Computed values

gas-phase reaction W(NtBu)2(NH2)2 → W(NtBu)2(NH2) + NH2 | a collision-limit estimate on ωB97M-V//PBE0-D3(BJ) (remark: not checked against measurements) | log10 of an upper bound on the high-pressure rate constant in s⁻¹ (200 °C) -24.6 | log10 of an upper bound on the high-pressure rate constant in s⁻¹ (300 °C) -17.1 | log10 of an upper bound on the high-pressure rate constant in s⁻¹ (400 °C) -11.9
gas-phase reaction Bi(OSiMe3)3 → Bi(OSiMe3)2 + OSiMe3 | a collision-limit estimate on PBE0-D3(BJ) (remark: not checked against measurements) | log10 of an upper bound on the high-pressure rate constant in s⁻¹ (200 °C) -17.0 | log10 of an upper bound on the high-pressure rate constant in s⁻¹ (300 °C) -10.4 | log10 of an upper bound on the high-pressure rate constant in s⁻¹ (400 °C) -5.8
gas-phase reaction BMe2(iBu) → BMe2 + iBu | a collision-limit estimate on PBE0-D3(BJ) (remark: not checked against measurements) | log10 of an upper bound on the high-pressure rate constant in s⁻¹ (200 °C) -24.5 | log10 of an upper bound on the high-pressure rate constant in s⁻¹ (300 °C) -16.7 | log10 of an upper bound on the high-pressure rate constant in s⁻¹ (400 °C) -11.2
gas-phase reaction Ru(acac)2(cod) → Ru(acac)2 + cod, acac: acetylacetonato, cod: 1,5-cyclooctadiene | a collision-limit estimate on ωB97M(2)//PBE0-D3(BJ) (remark: not checked against measurements; far from the other functionals) | log10 of an upper bound on the high-pressure rate constant in s⁻¹ (200 °C) -8.2 | log10 of an upper bound on the high-pressure rate constant in s⁻¹ (300 °C) -2.9 | log10 of an upper bound on the high-pressure rate constant in s⁻¹ (400 °C) 0.8
gas-phase reaction [InH2(OiPr)]2 → 2 InH2(OiPr) | a collision-limit estimate on ωB97M-V//PBE0-D3(BJ) (remark: not checked against measurements) | log10 of an upper bound on the high-pressure rate constant in s⁻¹ (200 °C) -3.4 | log10 of an upper bound on the high-pressure rate constant in s⁻¹ (300 °C) 0.8 | log10 of an upper bound on the high-pressure rate constant in s⁻¹ (400 °C) 3.8
the gas-phase reaction TiCl(OH)3 → Ti(OH)3 + Cl | a collision-limit estimate on r²SCAN-D4//PBE0-D3(BJ) (remark: not checked against measurements) | log10 of an upper bound on the high-pressure rate constant in s⁻¹ (200 °C) -31.3 | log10 of an upper bound on the high-pressure rate constant in s⁻¹ (300 °C) -22.9 | log10 of an upper bound on the high-pressure rate constant in s⁻¹ (400 °C) -17.0
gas-phase reaction TiCl3(OEt) → TiCl3 + OEt | a collision-limit estimate on r²SCAN-D4//PBE0-D3(BJ) (remark: not checked against measurements) | log10 of an upper bound on the high-pressure rate constant in s⁻¹ (200 °C) -25.3 | log10 of an upper bound on the high-pressure rate constant in s⁻¹ (300 °C) -17.5 | log10 of an upper bound on the high-pressure rate constant in s⁻¹ (400 °C) -12.0
gas-phase reaction [Y(OH)3]2 → 2 Y(OH)3 | a collision-limit estimate on ωB97M(2)//PBE0-D3(BJ) (remark: not checked against measurements) | log10 of an upper bound on the high-pressure rate constant in s⁻¹ (200 °C) -11.4 | log10 of an upper bound on the high-pressure rate constant in s⁻¹ (300 °C) -6.2 | log10 of an upper bound on the high-pressure rate constant in s⁻¹ (400 °C) -2.6
gas-phase reaction MnCp(CO)2(PF3) → MnCp(CO)2 + PF3 | a collision-limit estimate on ωB97M-V//PBE0-D3(BJ) (remark: not checked against measurements; unsure, as CCSD(T) disagrees; a ground state's spin is unsure) | log10 of an upper bound on the high-pressure rate constant in s⁻¹ (200 °C) 0.8 | log10 of an upper bound on the high-pressure rate constant in s⁻¹ (300 °C) 4.2 | log10 of an upper bound on the high-pressure rate constant in s⁻¹ (400 °C) 6.6
gas-phase reaction MoPhCl5 → MoCl5 + Ph | a collision-limit estimate on ωB97M(2)//PBE0-D3(BJ) (remark: not checked against measurements) | log10 of an upper bound on the high-pressure rate constant in s⁻¹ (200 °C) 8.4 | log10 of an upper bound on the high-pressure rate constant in s⁻¹ (300 °C) 10.2 | log10 of an upper bound on the high-pressure rate constant in s⁻¹ (400 °C) 11.5
gas-phase reaction Cu(tfac)2 → Cu(tfac) + tfac, tfac: trifluoroacetylacetonato | a collision-limit estimate on ωB97M-V//PBE0-D3(BJ) (remark: not checked against measurements) | log10 of an upper bound on the high-pressure rate constant in s⁻¹ (200 °C) -11.9 | log10 of an upper bound on the high-pressure rate constant in s⁻¹ (300 °C) -6.1 | log10 of an upper bound on the high-pressure rate constant in s⁻¹ (400 °C) -2.1
the gas-phase reaction GaFCl2 → GaFCl + Cl | a collision-limit estimate on PBE0-D3(BJ) (remark: not checked against measurements) | log10 of an upper bound on the high-pressure rate constant in s⁻¹ (200 °C) -26.5 | log10 of an upper bound on the high-pressure rate constant in s⁻¹ (300 °C) -18.9 | log10 of an upper bound on the high-pressure rate constant in s⁻¹ (400 °C) -13.6
gas-phase reaction PMe2Et → PMe2 + Et | a collision-limit estimate on ωB97M-V//PBE0-D3(BJ) (remark: not checked against measurements) | log10 of an upper bound on the high-pressure rate constant in s⁻¹ (200 °C) -13.4 | log10 of an upper bound on the high-pressure rate constant in s⁻¹ (300 °C) -7.7 | log10 of an upper bound on the high-pressure rate constant in s⁻¹ (400 °C) -3.6
gas-phase reaction CoI2 → CoI + I | a collision-limit estimate on ωB97M(2)//PBE0-D3(BJ) (remark: not checked against measurements; spin-orbit coupling is treated only roughly) | log10 of an upper bound on the high-pressure rate constant in s⁻¹ (200 °C) -14.2 | log10 of an upper bound on the high-pressure rate constant in s⁻¹ (300 °C) -8.9 | log10 of an upper bound on the high-pressure rate constant in s⁻¹ (400 °C) -5.2
the gas-phase reaction InMe2Cl → InMe2 + Cl | a collision-limit estimate on CCSD(T)//PBE0-D3(BJ) (remark: not checked against measurements) | log10 of an upper bound on the high-pressure rate constant in s⁻¹ (200 °C) -29.1 | log10 of an upper bound on the high-pressure rate constant in s⁻¹ (300 °C) -21.0 | log10 of an upper bound on the high-pressure rate constant in s⁻¹ (400 °C) -15.4
gas-phase reaction SiEtF3 → SiF3 + Et | a collision-limit estimate on PBE0-D3(BJ) (remark: not checked against measurements) | log10 of an upper bound on the high-pressure rate constant in s⁻¹ (200 °C) -23.6 | log10 of an upper bound on the high-pressure rate constant in s⁻¹ (300 °C) -16.0 | log10 of an upper bound on the high-pressure rate constant in s⁻¹ (400 °C) -10.8